Simulation summary

formula; space group; system; theory; calculated band gap [eV]
lutetium aluminum oxide LuAl3O6; R3; under biaxial strain of +2.25% in the (11-20) plane; GGA-PBE; 4.6
BaAl2ZrO6; P4/mmm; -; PW91; 1.7